Computed values

HSE06 (partly with r²SCAN force constants) + T-matrix run on tetragonal rutile tin dioxide, point defect Fe_Sn, charge state +1, 3 unpaired electrons (remark: not checked against measurements; the defect's scattering is probably a little low; a charged defect's resonance can depend on the cell's size; leaves out scattering by the defect's spin or reorientation; the change in the bonds probably reaches beyond the atoms calculated) finished: lowest phonon resonance frequency (sharp or broad resonance) in the scattering phase shifts = 4.7 THz
r²SCAN + T-matrix run on zinc blende Ge0.5Si0.5 (space group F-43m), point defect Co_Ge, ordered structure, -1 charge state (remark: not checked against measurements; rough, as its electronic state depends on the k-points; the real, disordered material conducts heat much less well; rough, as its distortion may be an artifact of one k-point) finished: lowest phonon resonance frequency (sharp or broad resonance) in the scattering phase shifts = 2.0 THz
HSE06 (partly with r²SCAN force constants) + T-matrix run on bixbyite indium oxide, point defect Co_In, S6-symmetric In site, q = +1, 1 unpaired electron(s) (remark: not checked against measurements; the defect's scattering is probably a little low; a charged defect's resonance can depend on the cell's size; leaves out scattering by the defect's spin or reorientation; the change in the bonds probably reaches beyond the atoms calculated) finished: lowest phonon resonance frequency (sharp or broad resonance) in the scattering phase shifts = 4.7 THz
HSE06 (partly with r²SCAN force constants) + T-matrix run on monoclinic gallium oxide, point defect Er_Ga, charge-neutral, on the Ga(oct) sublattice (remark: not checked against measurements) finished: lowest phonon resonance frequency (sharp or broad resonance) in the scattering phase shifts = 2.2 THz
PBEsol (partly with r²SCAN force constants) + T-matrix run on β-silicon nitride, point defect In_Si, q = -1 (remark: not checked against measurements; the defect's scattering is probably a little low; a charged defect's resonance can depend on the cell's size; this method makes the pure crystal's conductivity far too high) finished: lowest phonon resonance frequency (sharp or broad resonance) in the scattering phase shifts = 3.4 THz
HSE06 (partly with r²SCAN force constants) + T-matrix run on zinc oxide, point defect S_O, charge-neutral (remark: not checked against measurements) finished: lowest phonon resonance frequency (sharp or broad resonance) in the scattering phase shifts = 2.8 THz
PBEsol (partly with r²SCAN force constants) + T-matrix run on wurtzite GaN (space group P63mc), Ta on Ga's site, charge +2 (remark: not checked against measurements; the defect's scattering is probably a little low; a charged defect's resonance can depend on the cell's size; from a small supercell, whose images affect the defect strongly) finished: lowest phonon resonance frequency (sharp or broad resonance) in the scattering phase shifts = 3.4 THz
HSE06 (partly with r²SCAN force constants) + T-matrix run on cubic boron nitride, point defect Na_i, q = +1 (remark: not checked against measurements; the defect's scattering is probably a little low; a charged defect's resonance can depend on the cell's size) finished: lowest phonon resonance frequency (sharp or broad resonance) in the scattering phase shifts = 11 THz
PBEsol (partly with r²SCAN force constants) + T-matrix run on C (space group Fd-3m), O on C's site, charge -2 (remark: not checked against measurements; from a small supercell, whose images affect the defect strongly) finished: lowest phonon resonance frequency (sharp or broad resonance) in the scattering phase shifts = 7.8 THz
PBEsol (partly with r²SCAN force constants) + T-matrix run on 4H-silicon carbide (space group P63mc), point defect Pt_C, 4H structure, k site of the C sublattice, charge-neutral defect (remark: not checked against measurements; from a small supercell, whose images affect the defect strongly) finished: lowest phonon resonance frequency (sharp or broad resonance) in the scattering phase shifts = 3.0 THz
HSE06 (partly with r²SCAN force constants) + T-matrix run on alpha-alumina, point defect N_O, +5 charge state, N relaxes to an interstitial-like position next to the vacated site (remark: not checked against measurements; the defect's scattering is probably a little low; a charged defect's resonance can depend on the cell's size) finished: lowest phonon resonance frequency (sharp or broad resonance) in the scattering phase shifts = 4.9 THz
PBEsol (partly with r²SCAN force constants) + T-matrix run on wurtzite AlN (space group P63mc), Cr on Al's site, neutral, 3 unpaired electrons (remark: not checked against measurements; leaves out scattering by the defect's spin or reorientation; from a small supercell, whose images affect the defect strongly; the force constants are rough; sensitive to a small gap between the defect's levels) finished: lowest phonon resonance frequency (sharp or broad resonance) in the scattering phase shifts = 3.8 THz